{"compound": "tetragonal Fe2Co2Al3Si", "space_group": "P4/mmm", "system": "uniaxial [001] strain of +2%", "method": "PBEsol", "remark": "doubtful", "net spin moment [μ_B/atom]": 0.11}
{"compound": "tetragonal Zr2FePd", "space_group": "P4/mmm", "system": "parallel spin alignment", "method": "r2SCAN", "average DOS within approximately ±0.4 eV of the Fermi level [states/eV per atom]": 0.807, "near-EF spin polarization [%]": -0.91, "largest atomic spin magnetic moment [μB]": 1.999}
{"compound": "WAlO4", "space_group": "C2/m", "system": "+1% biaxial strain in the (100) plane", "method": "PBEsol", "remark": "doubtful", "CBM effective mass [m₀]": 3.54}
{"compound": "hexagonal ZrCo7", "space_group": "P-6m2", "system": "constrained to the TiCo7 lattice", "method": "r2SCAN", "vt (polycrystal) [km/s]": 1.650, "Debye temperature from elastic constants [K]": 250.7}
{"compound": "triclinic C14H14N4O4", "space_group": "P-1", "system": "biaxial ε∥ = +1.5%, (001) plane", "method": "DD-r²SCANH", "computed band-gap energy [eV]": 4.85}
{"compound": "hexagonal Co5Al", "space_group": "P-62m", "system": "biaxial ε∥ = -2%, (0001) plane", "method": "PBEsol", "average DOS within approximately ±0.2 eV of the Fermi level [states/eV per atom]": 1.310, "near-EF spin polarization [%]": -64.41, "largest atomic spin magnetic moment [μB]": 1.344, "E_MCA (positive: easy axis, negative: easy plane) [meV atom⁻¹]": -0.031, "magnetocrystalline anisotropy energy per unit volume (positive values favor an easy axis) [MJ/m³]": -0.470, "orbital moment m_orb of the most strongly magnetic element [μB]": 0.060}
{"compound": "orthorhombic C4H5NO3", "space_group": "P212121", "system": "pressurized to 1 GPa", "method": "HSE06+D3", "longest H–neighbour distance in the first coordination sphere [Å]": 1.091, "ΔV/V [%]": -6.314}
{"compound": "tetragonal HfZrGe2As2", "space_group": "P4mm", "method": "PET-OMAD-S (machine-learned potential)", "remark": "without LO-TO splitting", "highest optical phonon frequency at Γ [cm-1]": 228}
{"compound": "RuAu6Al", "space_group": "P4/mmm", "method": "r2SCAN", "average DOS within approximately ±0.4 eV of the Fermi level [states/eV per atom]": 0.483, "largest atomic spin magnetic moment [μB]": 1.434}
{"compound": "Rh7Zn", "space_group": "Fm-3m", "method": "r2SCAN", "compression modulus [GPa]": 259}
{"compound": "tetragonal ZrVNi2Si4", "space_group": "P4mm", "method": "r2SCAN", "volume per atom [A^3/atom]": 13.7}
{"compound": "orthorhombic La5P4S", "space_group": "Immm", "method": "PBEsol+U", "computed band-gap energy [eV]": 0.00}
{"compound": "hexagonal InCuSc2O4", "space_group": "P-6m2", "method": "r2SCAN", "density [g/cc]": 5.054, "average nearest-neighbor distance [Å]": 2.028, "lattice parameter along the a axis [Å]": 3.194, "lattice parameter c [Å]": 12.36, "mean Sc-site bond distance (CN = 6) [Å]": 2.120}
{"compound": "double perovskite Ca2LaNbO6", "method": "PBEsol", "computed Eg^dir [eV]": 3.518}
{"compound": "rhombohedral LiScBi2O6", "space_group": "R3", "method": "r2SCAN", "CBM effective mass [m₀]": 0.52}
{"compound": "trigonal Zr3HfAl2C2", "space_group": "P-3m1", "method": "r2SCAN", "average DOS within approximately ±0.4 eV of the Fermi level [states/eV per atom]": 0.339}